Simulation summary

ωB97M-V//ωB97X-D3(BJ) predicts that the gas-phase dissociation SbHCl⁻ → SbCl⁻ + H (remark: not checked against measurements) has a fragmentation energy at 0 K of 2.61 eV. r2SCAN + Boltzmann transport with a constant mean free path gives CuCa2 in Pnma (after r2SCAN structural relaxation, unit cell with b < a < c) (remark: not checked against measurements; without dispersion, so weakly bound layers or chains may lie too far apart) a relative resistivity change in a transverse magnetic field (orbital effect, averaged over three axes, B times mean free path of 100 T nm) of 4.7 %, a relative resistivity change in a transverse magnetic field (orbital effect, averaged over three axes, B times mean free path of 1000 T nm) of 96 %, a longitudinal Lorentz-force magnetoresistance Δρ/ρ_0 (three-axis mean, B × mean free path = 100 T nm) of 1.9 % and a longitudinal Lorentz-force magnetoresistance Δρ/ρ_0 (three-axis mean, B × mean free path = 1000 T nm) of 33 %.